Computed values

Cu7LaO12 in Im-3, No. 204, neutral La antisite on the Cu site (4-fold site), supercell of 40 atoms by r²SCAN → density of states within about 0.4 eV of the Fermi level 0.366 states/eV per atom
Sc2Hf2Zr in R-3m, neutral Zr-on-Sc antisite, 35-atom cell by vdW-DF2 → density of states within about 0.4 eV of the Fermi level 1.530 states/eV per atom
Sc3Sb2Te in P63/mmc, neutral Te interstitial, 48-atom cell by r²SCAN+SOC → density of states within about 0.4 eV of the Fermi level 0.403 states/eV per atom
Ni2PtPd5Co4 in P1, No. 1 by HSE → density of states within about 0.4 eV of the Fermi level 0.322 states/eV per atom, spin polarisation near the Fermi level -27.75 %, largest spin moment on one atom 2.305 μB
LaIr2Ga2 in I4/mmm, neutral La-on-Ga antisite, 25-atom cell by HSE → density of states within about 0.4 eV of the Fermi level 0.327 states/eV per atom
SnSb3 in Pmm2, No. 25, neutral H in an interstitial position, supercell of 32 atoms by HSE → density of states within about 0.4 eV of the Fermi level 0.333 states/eV per atom
SnAlAu2Ba in P4/nmm, No. 129, neutral missing Sn atom, supercell of 30 atoms by GGA-PBEsol (remark: doubtful: it relaxed to a cell whose proportions differ from the given one's by over 8%) → density of states within about 0.4 eV of the Fermi level 0.489 states/eV per atom
AuTa4C3 in P63/mmc, No. 194, In on the Au site, In doping level: 25% by r²SCAN → density of states within about 0.4 eV of the Fermi level 0.344 states/eV per atom
Al5N2PSbAs in Cm, No. 8 by optB88-vdW → density of states within about 0.4 eV of the Fermi level 0.169 states/eV per atom
Al2Ni8NbTa in P-4m2, No. 115 by BEEF-vdW → density of states within about 0.4 eV of the Fermi level 0.877 states/eV per atom
PdNiTi2Hf2 in Pmn21, No. 31 by r²SCAN+rVV10 → density of states within about 0.4 eV of the Fermi level 0.901 states/eV per atom, energy of mixing from HfTiNi and HfTiPd in the Pnma structure 7.893 meV/atom
V9Te5Se3 in P1, No. 1 by HSE (remark: doubtful: the cells may differ in a second way, such as a distortion that only some of them made, so their differences needn't come from the stated change) → density of states within about 0.4 eV of the Fermi level 0.394 states/eV per atom
ordered AlP0.5As0.5 in R-3m, No. 166, neutral As antisite on the P site, supercell of 32 atoms by rMS-RPBEl → density of states within about 0.4 eV of the Fermi level 0.301 states/eV per atom
Sr2In in P31m, Mg substituting for In (6-fold site), 1 in 9 by GGA-PBEsol → density of states within about 0.4 eV of the Fermi level 0.983 states/eV per atom
Cu3AuBa2As4 in P-4m2, No. 115, neutral Au antisite on the Cu site (4-fold site), supercell of 40 atoms by GGA-PBEsol → density of states within about 0.4 eV of the Fermi level 0.363 states/eV per atom
Ga2Zn2Y in P4/nmm, No. 129, neutral missing Ga atom (4-fold site), supercell of 30 atoms by vdW-DF2 → density of states within about 0.4 eV of the Fermi level 0.324 states/eV per atom
AlGa2Y6 in P-62m, No. 189, neutral Al antisite on the Y site (11-fold site), supercell of 27 atoms by HISS → density of states within about 0.4 eV of the Fermi level 0.710 states/eV per atom
Mn2Ge in P63/mmc, No. 194, Ag on the Mn site (11-fold site), Ag doping level: 25% by r²SCAN → density of states within about 0.4 eV of the Fermi level 0.598 states/eV per atom, spin polarisation near the Fermi level -47.97 %, net spin moment of the cell 11.65 μB, largest spin moment on one atom 4.022 μB
Sr5Ir3O12 in P-62m, Mo substituting for Ir, 1 in 6 by r²SCAN (remark: doubtful: the cells may be in different spin or electronic states, so their differences needn't come from the stated change) → density of states within about 0.4 eV of the Fermi level 0.277 states/eV per atom
TiCu2AgS4 in I-42m, No. 121, Br on the S site, site fraction 1/16 by HISS → density of states within about 0.4 eV of the Fermi level 0.482 states/eV per atom
BiLa3O in R-3m, No. 166, Ge on the Bi site, site fraction 1/7 by r²SCAN+rVV10 → density of states within about 0.4 eV of the Fermi level 0.970 states/eV per atom
Pd3Ta in P21/m, No. 11, Ni on the Pd site (site 4 of 4), site fraction 1/24 by rMS-RPBEl → density of states within about 0.4 eV of the Fermi level 0.425 states/eV per atom
Cr2Hf2C3 in R3m, Sc substituting for Hf (3-fold site), 25% Sc by GGA-PBEsol (remark: doubtful) → density of states within about 0.4 eV of the Fermi level 0.476 states/eV per atom, largest spin moment on one atom 1.201 μB
Co4Mo4GeSi3 in C2, No. 5 by MS-B86bl → density of states within about 0.4 eV of the Fermi level 0.648 states/eV per atom